DFT results

We ran optB88-vdW on CaCN2 (R-3m) (remark: doubtful: it includes the strain energy of another functional's geometry) and found that its formation energy from the elements is -1.1 eV atom⁻¹. As measured, CaCN2 (R-3m) has a formation enthalpy of -83.8 kcal/mol (298 K).